DFT results

When a Mn substitutional on Si (MnSi) in 4H-silicon carbide (4H phase, +1 charge state, spin-1 state, on the Si h site, near-C_3v geometry) is calculated with r2SCAN on HSE06 geometries (remark: may be spin-contaminated), the spin population summed over all C atoms is -0.47 electrons, the spin population summed over all Mn atoms is 2.33 electrons and the spin population summed over all Si atoms is 0.14 electrons.